non-crystalline In-Zn oxide of metal composition In:Zn = 2:1, O atom (bonded to 2 In and 2 Zn at 1.99 to 2.26 Å), defect-free, quenched sample 3 by LAK on r2SCAN geometries (remark: such values missed their lab check; a learned potential made the glass) → ¹⁷O NMR quadrupolar coupling parameter C_Q 1.19 MHz